Calculated properties

PBE+D3(BJ) run on BiS3Sb [R3m], nanosheet, 1L (remark: doubtful) finished: conduction band minimum below the vacuum level = 5.2 eV
HSE06 run on ordered Cd0.5Zn0.5S0.5Se0.5 [R3m], (11-20) surface, thickness t = 8.1 Å finished: conduction band minimum below the vacuum level = 3.6 eV
LDA run on Se2W, nanosheet finished: conduction band minimum below the vacuum level = 3.7 eV
PBEsol run on CaCdO8S2 [Amm2], (010) surface, thickness t = 10.4 Å finished: conduction band minimum below the vacuum level = 4.0 eV
PBE run on MgTiO3 [C2/m], (001) surface, 11.8 Å film finished: conduction band minimum below the vacuum level = 5.6 eV
PW91 run on zincblende Si0.5Ge0.5, (110) surface, 4.0-Å-thick slab passivated with hydrogen finished: conduction band minimum below the vacuum level = 2.7 eV
HSE06@PBE run on B4N3P [R-3m], sheet, 2 layers finished: conduction band minimum below the vacuum level = 2.7 eV
LDA run on GaInNSb [P3m1], (11-20) surface, thickness t = 3.9 Å finished: conduction band minimum below the vacuum level = 3.6 eV
HSE06 run on ordered AlP0.5As0.5 [R3m], (11-20) surface, thickness t = 7.9 Å finished: conduction band minimum below the vacuum level = 4.1 eV
r2SCAN run on ThPdSn [F-43m], (110) surface, 9.5 Å film finished: conduction band minimum below the vacuum level = 3.3 eV
PBEsol run on GaN, film with its surfaces parallel to the (10-10) planes, thickness of about 8 Å, with substitution of the outermost Ga by In finished: conduction band minimum below the vacuum level = 4.5 eV
PBE+D3 run on tetragonal S2Si [I-42d], (110) surface, thickness t = 9.5 Å finished: conduction band minimum below the vacuum level = 4.3 eV
r2SCAN+D3(BJ)-ATM run on NbO5Ta [P2_1/m], (010) surface, thickness t = 5.7 Å finished: conduction band minimum below the vacuum level = 3.6 eV
PBE+D3(BJ) run on ordered W0.5Mo0.5S1.5Se0.5 [Pm], nanosheet, 1L (remark: doubtful) finished: conduction band minimum below the vacuum level = 4.2 eV
HSE06@PBE run on wurtzite MgSe [P63mc], (10-10) surface, 18.3 Å film finished: conduction band minimum below the vacuum level = 3.3 eV
r2SCAN run on Ge2Si [Imma], (100) surface, 5.9-Å-thick slab passivated with hydrogen finished: conduction band minimum below the vacuum level = 3.0 eV
PBEsol run on N4Si3, film with its surfaces parallel to the (0001) planes, ~7 Å thick finished: conduction band minimum below the vacuum level = 3.9 eV
HSE06@PBE run on PtS2Se2Sn [Pm], nanosheet, 1L (remark: doubtful) finished: conduction band minimum below the vacuum level = 4.8 eV
HSE06@PBE run on Bi2O2Se [I4/mmm], (101) surface, thickness t = 7.5 Å finished: conduction band minimum below the vacuum level = 2.9 eV
PBE run on CdGe2Li2Sn [R3m], (11-20) surface, thickness t = 4.5 Å finished: conduction band minimum below the vacuum level = 3.5 eV
HSEsol run on 4H-Ge, (0001) surface, 20.0-Å-thick slab passivated with hydrogen finished: conduction band minimum below the vacuum level = 4.1 eV
LDA run on skippenite (Bi2Se2Te), nanosheet, 3L finished: conduction band minimum below the vacuum level = 5.0 eV
HSE06+D3(BJ) run on BiSb3Te6 [Pm], nanosheet, 2L finished: conduction band minimum below the vacuum level = 4.2 eV
r2SCAN+D3(BJ) run on HLiO [P4/nmm], nanosheet, 4L finished: conduction band minimum below the vacuum level = 0.6 eV
HSE06 run on ordered Cd0.5Hg0.5Se [P3m1], (11-20) surface, thickness t = 6.6 Å finished: conduction band minimum below the vacuum level = 4.1 eV
PBE+D4 run on Al2As2InP [Cm], (010) surface, thickness t = 8.1 Å finished: conduction band minimum below the vacuum level = 4.0 eV
LDA run on O4Pb3Sn [Pm], nanosheet, 2L (remark: doubtful) finished: conduction band minimum below the vacuum level = 3.7 eV
r2SCAN+rVV10 run on ZrO2 [P42/nmc], (100) surface, 3.6 Å film finished: conduction band minimum below the vacuum level = 2.4 eV [observed: ZrO2 (phase not stated): electron affinity = 2.5 eV]
optB86b-vdW run on cassiterite (O2Sn), (001) surface, thickness t = 9.7 Å finished: conduction band minimum below the vacuum level = 6.2 eV [observed: O2Sn (rutile, P42/mnm): electron affinity = 4.5 eV (approximate, from conduction band minimum versus vacuum)]
PBE+D3(BJ) run on WSTe [R3m], sheet, 2 layers (remark: doubtful) finished: conduction band minimum below the vacuum level = 3.0 eV
PBE run on Ba2BiTaO6 [C2/m], (010) surface, 12.2 Å film finished: conduction band minimum below the vacuum level = 2.6 eV
revPBE+D3 run on chalcopyrite CuInSe2, (110) surface, thickness t = 6.1 Å finished: conduction band minimum below the vacuum level = 4.3 eV [observed: CuInSe2 (I-42d): electron affinity = 4.58 eV]